{"compound": "amorphous SiO2 with 4.1 OH per nm²", "system": "band of the Hf-O stretch of OH bonded to Hf (the lower in wavenumber of 2 such; one mode per cell) at the reacting site before the step O-H* + O-Hf(OH)3* → (O)2Hf(OH)2* + H2O (earlier: HfCl4 binds at O-H and loses Cl as HCl, then H2O replaces the grafted group's Cl with OH, releasing HCl (three times)), 1.5 nm² cell", "method": "PBEsol", "remark": "not checked against measurements; one small patch, and a learned potential made the glass", "infrared intensity (per cell, field normal to the surface) [km/mol]": 7.6}